Simulation summary

Task: estimate the PBEsol result for SrPt2In2 (I4/mmm).
Answer: energy of formation -0.7 eV per atom

Task: estimate the PBEsol result for tetragonal BaGa4Ge3 (No. 123).
Answer: density of states within about 0.2 eV of the Fermi level 0.340 states/eV per atom

In experiments on Ge3N4 (phase not stated), the formation enthalpy is -65.3 kJ/mol (298 K).
Q: What does PBEsol+D3(BJ) give for beta-Ge3N4 (P63/m) (remark: doubtful: it includes the strain energy of another functional's geometry)?
A: The energy of formation is -0.3 eV per atom.

Q: What does PBEsol give for trigonal BaCu2Te2 (No. 164) (remark: without LO-TO splitting)?
A: The top optical phonon is 158 cm⁻¹.

Task: estimate the PBEsol result for cubic IrCuAl2 (No. 225) (remark: without LO-TO splitting).
Answer: top optical phonon 321 cm⁻¹

Q: What does HSE06+BSE give for rhombohedral BaLaScHfO6 (No. 146) (remark: doubtful)?
A: The binding energy of the lowest direct exciton is 0.726 eV, the energy of the lowest bright exciton is 5.319 eV and the refractive index at 589 nm with excitons is 2.143.

Q: What does MACE-MPA-0+D3(BJ) (machine-learned potential) give for alpha-N (No. 205) (under 3 GPa pressure)?
A: The volume is 17 Å³ per atom.

Task: estimate the PBEsol+DMFT result for tetragonal Ag2PtPd (No. 123).
Answer: largest lasting moment of a d shell in the paramagnet 0.023 μB, largest instantaneous moment of a d shell 0.561 μB and mass enhancement of the quasiparticles 1.012